Calculated properties

We ran hybrid DFT (HSE06) on Co2Fe [I4/mcm] and found that its density of states within about 0.2 eV of the Fermi energy is 0.332 states/eV per atom, its electron spin polarization in an energy window around EF is -41.26 % and its largest local spin magnetic moment μ_spin is 2.911 μ_B. When Fe2Mn3Pd4 [C2/m] is calculated with DFT (r2SCAN) (remark: not the ground state), the density of states within about 0.2 eV of the Fermi energy is 0.508 states/eV per atom, the electron spin polarization in an energy window around EF is -43.80 % and the largest local spin magnetic moment μ_spin is 4.160 μ_B. We ran DFT (r2SCAN) on TaPtSe4 [P2/m] (at p = 2 GPa) and found that its density of states within about 0.2 eV of the Fermi energy is 0.520 states/eV per atom. When Zr2TaCu3 [P4/mmm] is calculated with optPBE-vdW, the density of states within about 0.2 eV of the Fermi energy is 0.979 states/eV per atom. We ran DFT (r2SCAN) on VPtAl [P63/mmc] and found that its density of states within about 0.2 eV of the Fermi energy is 0.954 states/eV per atom, its electron spin polarization in an energy window around EF is 60.85 % and its largest local spin magnetic moment μ_spin is 1.979 μ_B. We ran DFT (PBEsol) on In3Sc2P5 [R-3m] and found that its density of states within about 0.2 eV of the Fermi energy is 0.224 states/eV per atom. When Hf3Pd2Al3 [P-62m] (on the lattice of Hf3Pd2In3) is calculated with rev-vdW-DF2, the density of states within about 0.2 eV of the Fermi energy is 0.637 states/eV per atom. We ran DFT (r2SCAN) on RuCo3GeSi3 [R3] and found that its density of states within about 0.2 eV of the Fermi energy is 0.408 states/eV per atom, its electron spin polarization in an energy window around EF is -55.60 % and its largest local spin magnetic moment μ_spin is 0.450 μ_B. When Ti2W2C3 [R3m] is calculated with DFT (r2SCAN), the density of states within about 0.2 eV of the Fermi energy is 0.422 states/eV per atom. We ran optB88-vdW on SrNiCuZn [R3m] and found that its density of states within about 0.2 eV of the Fermi energy is 0.465 states/eV per atom and its avg. Fermi velocity vF is 5.165 10⁵ m/s. When Pb4Ge3Sn [Cmm2] (ε_biax = +3% in the (100) plane) is calculated with optPBE-vdW, the density of states within about 0.2 eV of the Fermi energy is 0.336 states/eV per atom. We ran mBEEF on CuAl2-type dimolybdenum boride (ε_biax = +3% in the (100) plane) and found that its density of states within about 0.2 eV of the Fermi energy is 0.614 states/eV per atom.